Simulation summary

| crystal | space group | system | functional | remark | E_form [eV] |
|---|---|---|---|---|---|
| Pd2In | C2/m | neutral Pd vacancy (next to 6 In and 6 Pd), 36-atom host supercell, Pd-rich regime | HSE06 hybrid DFT | doubtful: it includes the strain energy of another functional's geometry | 1.7 |
| Pb3SnSSe3 | P1 | neutral Pb vacancy (site 3 of 3), 32-atom cell, chemical potentials of the pure elements | r2SCAN+rVV10+SOC | doubtful: it includes the strain energy of another functional's geometry | 1.7 |
| Zn3Al | P4/mmm | neutral Zn-on-Al antisite defect, 32-atom host supercell, Al-rich regime | MACE-MPA-0 (machine-learned potential) | - | -0.1 |
| Ba2RuAlO6 | R-3m | neutral Al vacancy (site 1 of 2), 40-atom cell, chemical potentials of the pure elements | MACE-MPA-0 (machine-learned potential) | not the ground state | 7.4 |
| Ga5AlP3Sb3 | Pmm2 | neutral Ga vacancy (site 4 of 5), 24-atom cell, from the pure elements | r2SCAN+D3(BJ) | doubtful: it includes the strain energy of another functional's geometry | 4.2 |
| Pd3Te8 | R-3 | neutral Pd vacancy, 33-atom host supercell, Pd-rich regime | HSE06 hybrid DFT | doubtful: it includes the strain energy of another functional's geometry | 1.6 |
| Li2MnZrSe4 | P2/m | neutral Mn vacancy, 32-atom cell, chemical potentials of the pure elements | r2SCAN meta-GGA | not the ground state | 2.4 |
| In5GaP2As4 | P3m1 | neutral In-on-P antisite defect (next to 4 In), 36-atom cell, chemical potentials of the pure elements | r2SCAN+rVV10 | doubtful | 2.6 |